DFT results

- 2H-AlN, Os-for-Al substitution, charge -1, spin 1, about C3v symmetry, nucleus: N with 4 Al at 1.86 to 1.90 Å, 4.79 Å from the atom with the most spin, mean of 6 alike: r2SCAN on HSE06 geometries quadrupole coupling eQVzz/h of ¹⁴N -0.41 MHz, net spin on the atom (in its Voronoi cell) 0.007 electrons